Computed values

According to rev-vdW-DF2, an isolated Re atom adsorbed on α-Al2O3(0001) bearing 15.3 μ-OH groups per nm² (prior to any reaction with the substrate) (remark: the same calculation in r2SCAN+rVV10 missed its lab check) has a single-atom adsorption strength relative to the gas-phase atom (higher = more strongly bound) of 0.60 eV.

At the rev-vdW-DF2 level, one Rh adatom on unpassivated Ge(100) with buckled Ge–Ge dimers in a p(2×2) arrangement (adsorbate–surface reactions permitted) (remark: the same calculation in r2SCAN+rVV10 missed its lab check; an atom lies within the surface; it reacts with the surface, and a lower structure may well be missing) shows a single-atom adsorption strength relative to the gas-phase atom (higher = more strongly bound) of 6.53 eV.

At the HSE06+D3(BJ)//r2SCAN+rVV10 level, a lone Re ad-atom directly on GaN(10-10), with no layer in between (prior to any reaction with the substrate) (remark: the same calculation in r2SCAN+rVV10 missed its lab check; rests on an intact structure that is metastable against reacting with the surface) shows a single-atom adsorption strength relative to the gas-phase atom (higher = more strongly bound) of 2.86 eV.

At the r2SCAN+rVV10 level, Fe/1T-HfS2 monolayer (single adatom) (prior to any reaction with the substrate) (remark: this method missed its lab check) shows a single-atom adsorption strength relative to the gas-phase atom (higher = more strongly bound) of 3.61 eV.

According to DFT-PBEsol, a lone Sb ad-atom directly on TiC(100), with no layer in between (prior to any reaction with the substrate) (remark: the same calculation in r2SCAN+rVV10 missed its lab check) has a single-atom adsorption strength relative to the gas-phase atom (higher = more strongly bound) of 3.04 eV.

At the rev-vdW-DF2 level, a lone Zn ad-atom directly on MgO(100), with no layer in between (prior to any reaction with the substrate) (remark: the same calculation in r2SCAN+rVV10 missed its lab check) shows a single-atom adsorption strength relative to the gas-phase atom (higher = more strongly bound) of 0.16 eV.

According to DFT-PBEsol, a single Au adatom on β-Si3N4(10-10) with 4.5 NH2 and 4.5 NH per nm² (prior to any reaction with the substrate) (remark: the same calculation in r2SCAN+rVV10 missed its lab check; may include a change of the surface itself) has a single-atom adsorption strength relative to the gas-phase atom (higher = more strongly bound) of 1.22 eV.

According to HSE06+D3(BJ)//r2SCAN+rVV10, a single Fe adatom on bare wurtzite ZnO(10-10) (unreacted with the surface) (remark: the same calculation in r2SCAN+rVV10 missed its lab check) has a single-atom adsorption strength relative to the gas-phase atom (higher = more strongly bound) of 2.25 eV.

At the rev-vdW-DF2 level, In/1T-PtSe2 monolayer (single adatom) (prior to any reaction with the substrate) (remark: the same calculation in r2SCAN+rVV10 missed its lab check) shows a single-atom adsorption strength relative to the gas-phase atom (higher = more strongly bound) of 1.82 eV.

At the HSE06+D3(BJ)//r2SCAN+rVV10 level, Al_1 on monolayer MoTe2 (prior to any reaction with the substrate) (remark: the same calculation in r2SCAN+rVV10 missed its lab check) shows a single-atom adsorption strength relative to the gas-phase atom (higher = more strongly bound) of 1.83 eV.

According to rev-vdW-DF2, one Pd adatom on unpassivated Si(100) with buckled Si–Si dimers in a p(2×2) arrangement (prior to any reaction with the substrate) (remark: the same calculation in r2SCAN+rVV10 missed its lab check; an atom lies within the surface; the intact adatom is only metastable) has a single-atom adsorption strength relative to the gas-phase atom (higher = more strongly bound) of 3.89 eV.

At the r2SCAN+rVV10 level, a single Ni adatom on Mo(110), with half a layer of O in threefold hollows (2×1) (including any reaction with the surface) (remark: this method missed its lab check; it reacts with the surface, and a lower structure may well be missing) shows a single-atom adsorption strength relative to the gas-phase atom (higher = more strongly bound) of 3.62 eV.

At the r2SCAN+rVV10 level, a lone In ad-atom directly on NiAl(110), with no layer in between (prior to any reaction with the substrate) (remark: this method missed its lab check) shows a single-atom adsorption strength relative to the gas-phase atom (higher = more strongly bound) of 2.85 eV.

At the r2SCAN+rVV10 level, a rhenium adatom on cobalt (0001) (prior to any reaction with the substrate) (remark: this method missed its lab check) shows a single-atom adsorption strength relative to the gas-phase atom (higher = more strongly bound) of 4.31 eV.

At the DFT-PBEsol level, an indium adatom on rhodium (111) (prior to any reaction with the substrate) (remark: the same calculation in r2SCAN+rVV10 missed its lab check) shows a single-atom adsorption strength relative to the gas-phase atom (higher = more strongly bound) of 3.70 eV.